First-principles data

Crystal & Symmetry & System & Theory & Remark & Result & experimental value \\
\hline
Ga$_{2}$PN & P$\bar{4}$m2, no. 115 & pressurized to 8 GPa & r2SCAN+rVV10 & - & computed electronic band gap 0.00 eV & - \\
K2NiO2 & I4/mmm & -3% biaxial strain in the (001) plane & PBEsol & without LO-TO splitting & highest Γ-point phonon frequency 826 cm-1 & - \\
EuNb$_{2}$O$_{6}$ & P4/mmm, no. 123 & [001] axis strained by +2%, remaining dimensions unchanged & SevenNet-0 (machine-learned potential) & - & E$_{strain}$ 5.502 meV/atom; uniaxial tensile stress (negative in compression) 5.924 GPa & - \\
chalcopyrite copper aluminum sulfide & - & under uniaxial strain of -1% in the [001] direction & PBE & - & computed smallest direct gap 1.629 eV & unstrained CuAlS2 (chalcopyrite, I-42d): band gap = 3.5 eV (direct) \\
GaSn4 & Ccce & - & PW91 & doubtful & electronic density of states near the Fermi level (within about 0.2 eV) 0.549 states/eV per atom & - \\
TiTaNbCo9 & Amm2 & - & SevenNet-0 (machine-learned potential) & - & bulk modulus K 203 GPa & - \\
chromium tantalate & I4$_{1}$md, no. 109 & under biaxial strain of +3% in the (001) plane & PBEsol & - & lattice parameter a 6.774 Å; lattice parameter c 5.848 Å; ρ 7.350 g/cc; mean distance to the closest neighbouring atom 1.954 Å; distance from chromium to the closest atom in its first coordination shell 1.973 Å; largest Cr–ligand distance in the first coordination shell 2.033 Å & - \\
magnesium selenate & Cmcm, no. 63 & - & HSE06@PBE & - & computed smallest direct gap 4.965 eV & - \\